Computed values

We ran r2SCAN meta-GGA on the HfNbCN(11-20) surface (P3m1) (film thickness 4.7 Å) and found that its average distance from each atom to its closest neighbor is 2.067 angstrom, its film thickness measured between the outermost atomic centers is 3.089 angstrom and its closest atom–atom distance is 1.987 angstrom.